Simulation summary

Compound & Space group & Case & Theory & Remark & Result \\
\hline
MgZnSe$_2$ & No. 115 & biaxially strained by +0.75% in the (001) plane & LDA & - & energy relative to the unstrained cell 0.467 meV/atom; mean in-plane stress, positive in tension 0.461 GPa \\
NbIrIn & No. 189 & - & PBEsol & - & elastic constant C33 323.5 GPa; elastic constant C44 87.37 GPa; Poisson's ratio (Hill average) 0.309; longitudinal speed of sound in a polycrystal 5.028 km/s; transverse speed of sound in a polycrystal 2.645 km/s; elastic Debye temperature 343.3 K \\
CsRbK$_2$O$_4$ & No. 5 & - & PBEsol & - & static dielectric constant 8 \\
VInSbF$_6$ & No. 143 & - & r2SCAN & doubtful: it includes the strain energy of another functional's geometry & formation energy -2.4 eV/atom \\